formula  space group  case  theory  remark  formation energy [eV]
ScGeSb3Te7  P3m1  neutral Ge-on-Te antisite (site 2 of 7), 36-atom cell, from the pure elements  MACE-MPA-0 (machine-learned potential)  doubtful: it includes the strain energy of another functional's geometry  0.93
PtAuBi2  R-3m  neutral Bi vacancy, 28-atom cell, from the pure elements  DFT-PBEsol  -  1.11
WMo3S2Te6  #25  neutral S-on-Te antisite defect (STe) (site 2 of 3), 24-atom host supercell, chemical potentials taken from the elemental phases  rev-vdW-DF2  -  -0.95
In2Ga3P5  C2  neutral P vacancy (site 1 of 3), 30-atom cell, from the pure elements  DFT-HSE06  doubtful: it includes the strain energy of another functional's geometry  3.39
NbMoPt14  #123  neutral Pt vacancy (VPt) (site 3 of 5), 32-atom host supercell, chemical potentials taken from the elemental phases  DFT-r2SCAN  -  1.94
Ca3LaSn12  #123  neutral La-on-Ca antisite defect (LaCa) (site 1 of 2), 32-atom host supercell, chemical potentials taken from the elemental phases  DFT-PBEsol  -  -0.69
PdCuIn4  #97  neutral Pd vacancy (VPd), 24-atom host supercell, chemical potentials taken from the elemental phases  PET-OMAD-S (machine-learned potential)  -  1.60
Mg2Cd2Se3Te  Cm  neutral Se vacancy (next to 1 Cd and 3 Mg), 32-atom cell, from the pure elements  MACE-MPA-0 (machine-learned potential)  -  3.63
Pd2AuIn  #123  neutral C at an interstitial site (C(i)), 32-atom host supercell, chemical potentials taken from the elemental phases  r2SCAN+SOC  doubtful: it includes the strain energy of another functional's geometry  3.45
MgZnO2  #113  neutral O vacancy (VO) (next to 3 Mg and 1 Zn), 32-atom host supercell, chemical potentials taken from the elemental phases  DFT-HSE06  -  5.55
Sr2BiNbO6  #146  neutral O self-interstitial (O(i)), 30-atom host supercell, chemical potentials taken from the elemental phases  DFT (LDA)  doubtful: it includes the strain energy of another functional's geometry  -0.02
Sc4RuCu2Zn  R-3m  neutral Sc vacancy (next to 4 Cu, 3 Ru, 6 Sc and 1 Zn), 32-atom cell, from the pure elements  SevenNet-0 (machine-learned potential)  -  2.22
Ga3Al2BAs6  #156  neutral Al-on-Ga antisite defect (AlGa) (site 3 of 3), 48-atom host supercell, chemical potentials taken from the elemental phases  SevenNet-0+D3(BJ) (machine-learned potential)  -  -0.30
Sr3HfAl2O9  #164  neutral Sr vacancy (VSr) (site 1 of 2), 45-atom host supercell, chemical potentials taken from the elemental phases  BEEF-vdW  doubtful: it includes the strain energy of another functional's geometry  8.95
Mg7Au2In  #139  neutral In vacancy (VIn), 50-atom host supercell, chemical potentials taken from the elemental phases  AM05  doubtful: it includes the strain energy of another functional's geometry  1.64
Zn4SeTe3  #25  neutral Te vacancy (VTe) (site 2 of 2), 32-atom host supercell, chemical potentials taken from the elemental phases  DFT-PBEsol  -  2.99
Ta2W3Mo2  C2/m  neutral Ta vacancy, 28-atom cell, from the pure elements  DFT-r2SCAN  -  3.92
In2Ga3N5  #8  neutral In-on-Ga antisite defect (InGa) (site 3 of 3), 30-atom host supercell, chemical potentials taken from the elemental phases  DFT-r2SCAN  -  0.99
GaAl3P2As2  Amm2  neutral Al vacancy (site 2 of 2), 32-atom cell, from the pure elements  PET-OMat-S (machine-learned potential)  -  4.35
HfSn2S3Se3  -  neutral S vacancy (VS) (next to 1 Hf and 2 Sn) in a sheet, 27-atom host supercell, chemical potentials taken from the elemental phases  SevenNet-l3i5 (machine-learned potential)  -  1.04
CaRh2GaGe  #107  neutral Ca vacancy (VCa), 25-atom host supercell, chemical potentials taken from the elemental phases  MACE-MPA-0 (machine-learned potential)  -  3.15
La2Pd4Al3Si  #115  neutral Pd vacancy (VPd) (site 1 of 3), 30-atom host supercell, chemical potentials taken from the elemental phases  r2SCAN+SOC  -  1.99
Zr2In  P63/mmc  neutral Zr vacancy (14-fold site), 36-atom cell, Zr-rich  DFT-PBEsol  -  1.85
TiSi3TaC5  #156  neutral Ti vacancy (VTi), 40-atom host supercell, chemical potentials taken from the elemental phases  DFT-HSE06  doubtful: it includes the strain energy of another functional's geometry  6.51